According to HSE06 on r2SCAN geometries, beryllium-doped InAlP$_{2}$ (P-4m2) with [Be_Al] = 1.4×10²¹ cm⁻³ (12.5% of that sublattice) (ordered alloy, periodically repeated neutral dopants, lattice constants fixed at the undoped r2SCAN values, no SOC) (remark: this method missed its lab check) has an optical effective mass m*$_{opt}$ (undoped host, rigid bands, same hole concentration) of 0.667 m_0 and an unscreened intraband plasma energy ħω_p of the dopant-free host with the Fermi level rigidly shifted to the same hole density of 1.68 eV. At the LAK on r2SCAN geometries level, AlSb (F-43m) with Te replacing 1.56% of the Sb atoms (2.7×10²⁰ cm⁻³) (periodically repeated neutral impurity, at the pure host's r2SCAN+rVV10 lattice constants, SOC not included) (remark: the same calculation in HSE06 missed its lab check) shows an optical effective mass of the undoped host in the rigid-band approximation at the same electron concentration of 0.380 m_0 and a rigid-band unscreened plasma energy of the pristine host at equal electron density of 0.986 eV. At the LAK on r2SCAN geometries level, anatase TiO2 (I41/amd) with Sb on 6.25% of the Ti sites (1.8×10²¹ cm⁻³) (periodic array of neutral dopants, at the undoped r2SCAN lattice, no spin-orbit coupling) (remark: the same calculation in HSE06 missed its lab check) shows an optical effective mass of the undoped host in the rigid-band approximation at the same electron concentration of 1.14 m_0 and a rigid-band unscreened plasma energy of the pristine host at equal electron density of 1.49 eV. At the LAK on r2SCAN geometries level, GaP (F-43m) with Cd on 6.25% of the Ga sites (1.5×10²¹ cm⁻³) (periodic array of neutral dopants, at the undoped r2SCAN lattice, no spin-orbit coupling) (remark: the same calculation in HSE06 missed its lab check) shows an optical effective mass m*$_{opt}$ (undoped host, rigid bands, same hole concentration) of 0.510 m_0 and an unscreened intraband plasma energy ħω_p of the dopant-free host with the Fermi level rigidly shifted to the same hole density of 2.04 eV. At the LAK on r2SCAN geometries level, chlorine-doped c-SrTiO$_{3}$ (Pm-3m) (Cl on 2.08% of O sites, 1.0×10²¹ Cl atoms per cm³) (regularly spaced neutral dopants, constrained to the pristine r2SCAN cell, no SO coupling) (remark: the same calculation in HSE06 missed its lab check; forms that distort the whole host were lower) shows an optical effective mass of the undoped host in the rigid-band approximation at the same electron concentration of 0.769 m_0 and a rigid-band unscreened plasma energy of the pristine host at equal electron density of 1.37 eV. According to LAK on r2SCAN geometries, AlP (F-43m) with Be replacing 3.12% of the Al atoms (7.6×10²⁰ cm⁻³) (regularly spaced neutral dopants, constrained to the pristine r2SCAN cell, no SO coupling) (remark: the same calculation in HSE06 missed its lab check) has an optical effective mass m*$_{opt}$ (undoped host, rigid bands, same hole concentration) of 0.671 m_0 and an unscreened intraband plasma energy ħω_p of the dopant-free host with the Fermi level rigidly shifted to the same hole density of 1.25 eV. At the TASK on r2SCAN geometries level, AlAs (F-43m) with Mg replacing 1.56% of the Al atoms (3.4×10²⁰ cm⁻³) (regularly spaced neutral dopants, constrained to the pristine r2SCAN cell, no SO coupling) (remark: the same calculation in HSE06 missed its lab check) shows an optical effective mass m*$_{opt}$ (undoped host, rigid bands, same hole concentration) of 0.539 m_0 and an unscreened intraband plasma energy ħω_p of the dopant-free host with the Fermi level rigidly shifted to the same hole density of 0.934 eV. According to LAK on r2SCAN geometries, Si-substituted GaP (F-43m, P-site dopant fraction 6.25%, dopant concentration 1.5×10²¹ cm⁻³) (regularly spaced neutral dopants, constrained to the pristine r2SCAN cell, no SO coupling) (remark: the same calculation in HSE06 missed its lab check) has an optical effective mass m*$_{opt}$ (undoped host, rigid bands, same hole concentration) of 0.510 m_0 and an unscreened intraband plasma energy ħω_p of the dopant-free host with the Fermi level rigidly shifted to the same hole density of 2.04 eV. At the TASK on r2SCAN geometries level, diamond (Fd-3m) with Al on 3.12% of the C sites (5.5×10²¹ cm⁻³) (periodic array of neutral dopants, at the undoped r2SCAN lattice, no spin-orbit coupling) (remark: the same calculation in HSE06 missed its lab check) shows an optical effective mass m*$_{opt}$ (undoped host, rigid bands, same hole concentration) of 0.499 m_0 and an unscreened intraband plasma energy ħω_p of the dopant-free host with the Fermi level rigidly shifted to the same hole density of 3.91 eV. At the HSE06 on r2SCAN geometries level, Be-substituted BP (F-43m, B-site dopant fraction 3.12%, dopant concentration 1.3×10²¹ cm⁻³) (regularly spaced neutral dopants, constrained to the pristine r2SCAN cell, no SO coupling) (remark: this method missed its lab check) shows an optical effective mass m*$_{opt}$ (undoped host, rigid bands, same hole concentration) of 0.414 m_0 and an unscreened intraband plasma energy ħω_p of the dopant-free host with the Fermi level rigidly shifted to the same hole density of 2.11 eV. At the LAK on r2SCAN geometries level, AlP (F-43m) with Cd on 6.25% of the Al sites (1.5×10²¹ cm⁻³) (periodic array of neutral dopants, at the undoped r2SCAN lattice, no spin-orbit coupling) (remark: the same calculation in HSE06 missed its lab check) shows an optical effective mass m*$_{opt}$ (undoped host, rigid bands, same hole concentration) of 0.692 m_0 and an unscreened intraband plasma energy ħω_p of the dopant-free host with the Fermi level rigidly shifted to the same hole density of 1.74 eV. According to TASK on r2SCAN geometries, Si-substituted BAs (F-43m, B-site dopant fraction 6.25%, dopant concentration 2.3×10²¹ cm⁻³) (regularly spaced neutral dopants, constrained to the pristine r2SCAN cell, no SO coupling) (remark: the same calculation in HSE06 missed its lab check) has an optical effective mass of the undoped host in the rigid-band approximation at the same electron concentration of 0.388 m_0 and a rigid-band unscreened plasma energy of the pristine host at equal electron density of 2.85 eV. According to LAK on r2SCAN geometries, AlP (F-43m) with Si replacing 1.56% of the Al atoms (3.8×10²⁰ cm⁻³) (regularly spaced neutral dopants, constrained to the pristine r2SCAN cell, no SO coupling) (remark: the same calculation in HSE06 missed its lab check) has an optical effective mass of the undoped host in the rigid-band approximation at the same electron concentration of 0.419 m_0 and a rigid-band unscreened plasma energy of the pristine host at equal electron density of 1.12 eV. According to HSE06 on r2SCAN+rVV10 geometries, HfS$_{2}$(P-3m1):Cl_S 5.56%, 1.7×10²¹ cm⁻³ (non-SOC calculation, bulk layered phase, ordered array of charge-neutral dopants, undoped lattice constants from r2SCAN+rVV10) (remark: this method missed its lab check) has an optical effective mass of the undoped host in the rigid-band approximation at the same electron concentration of 0.681 m_0 and a rigid-band unscreened plasma energy of the pristine host at equal electron density of 1.83 eV. According to r2SCAN meta-GGA, Te-substituted AlSb (F-43m, Sb-site dopant fraction 6.25%, dopant concentration 1.1×10²¹ cm⁻³) (periodically repeated neutral impurity, at the pure host's r2SCAN+rVV10 lattice constants, SOC not included) (remark: the same calculation in HSE06 missed its lab check) has an optical effective mass of the undoped host in the rigid-band approximation at the same electron concentration of 0.414 m_0 and a rigid-band unscreened plasma energy of the pristine host at equal electron density of 1.89 eV. At the TASK on r2SCAN+rVV10 geometries level, HfS$_{2}$(P-3m1):Br_S 5.56%, 1.7×10²¹ cm⁻³ (non-SOC calculation, bulk layered phase, ordered array of charge-neutral dopants, undoped lattice constants from r2SCAN+rVV10) (remark: the same calculation in HSE06 missed its lab check) shows an optical effective mass of the undoped host in the rigid-band approximation at the same electron concentration of 0.733 m_0 and a rigid-band unscreened plasma energy of the pristine host at equal electron density of 1.76 eV. According to r2SCAN meta-GGA, BAs (F-43m) with Ge replacing 1.56% of the As atoms (5.7×10²⁰ cm⁻³) (regularly spaced neutral dopants, constrained to the pristine r2SCAN cell, no SO coupling) (remark: the same calculation in HSE06 missed its lab check) has an optical effective mass m*$_{opt}$ (undoped host, rigid bands, same hole concentration) of 0.327 m_0 and an unscreened intraband plasma energy ħω_p of the dopant-free host with the Fermi level rigidly shifted to the same hole density of 1.55 eV. At the LAK on r2SCAN geometries level, SiGe (F-43m) with Zn replacing 1.56% of the Ge atoms (3.7×10²⁰ cm⁻³) (ordered alloy, periodically repeated neutral dopants, lattice constants fixed at the undoped r2SCAN values, no SOC) (remark: the same calculation in HSE06 missed its lab check) shows an optical effective mass m*$_{opt}$ (undoped host, rigid bands, same hole concentration) of 0.334 m_0 and an unscreened intraband plasma energy ħω_p of the dopant-free host with the Fermi level rigidly shifted to the same hole density of 1.74 eV. At the HSE06 on r2SCAN+rVV10 geometries level, Nb-substituted 2H-MoTe$_{2}$ (P63/mmc, 4.17% of Mo replaced, N_Nb = 5.4×10²⁰ cm⁻³) (non-SOC calculation, bulk layered phase, ordered array of charge-neutral dopants, undoped lattice constants from r2SCAN+rVV10) (remark: this method missed its lab check) shows an optical effective mass m*$_{opt}$ (undoped host, rigid bands, same hole concentration) of 1.12 m_0 and an unscreened intraband plasma energy ħω_p of the dopant-free host with the Fermi level rigidly shifted to the same hole density of 0.814 eV. According to TASK on r2SCAN geometries, AlAs (F-43m) with Sn replacing 3.12% of the Al atoms (6.8×10²⁰ cm⁻³) (regularly spaced neutral dopants, constrained to the pristine r2SCAN cell, no SO coupling) (remark: the same calculation in HSE06 missed its lab check; dopant states pin the Fermi level, so the carrier count is an estimate) has an optical effective mass of the undoped host in the rigid-band approximation at the same electron concentration of 0.326 m_0 and a rigid-band unscreened plasma energy of the pristine host at equal electron density of 0.636 eV.